MgZn4SSe4 (R3m) by r2SCAN meta-GGA -> directionally averaged hole effective mass (harmonic mean) 0.384 m₀
Y₄PdZn₂Al intermetallic (R3̄m) by PET-OMat-S (machine-learned potential) (remark: without LO-TO splitting) -> ω_max(Γ) 240 cm-1
Be₂CdCsO₄Rb (Cm) by r2SCAN meta-GGA -> lowest optical phonon frequency at Γ (imaginary shown as negative) -80.75 cm-1, mean high-frequency relative permittivity 3.484, n_avg (long-wavelength limit, mean over directions) 1.866
yttrium manganese tin silicide (YMn₂SnSi) (Cmcm) by HSE06 hybrid DFT -> net spin moment 1.6 μ_B/atom
Mo₂S₅SeW (P3m1) by HSE06+D3(BJ) -> formation energy -1.0 eV atom⁻¹
ZrWSi (Ima2) by PET-MAD-S 1.6 (machine-learned potential) -> formation energy -0.4 eV atom⁻¹
Al₃InP₂Sb₂ (R3m), +1.5% biaxial strain in the (0001) plane by HSE06 hybrid DFT -> volume 27 Å3/atom
Zr₃In intermetallic (Pm3̄n) by WC -> calculated VBM–CBM gap 0.0 eV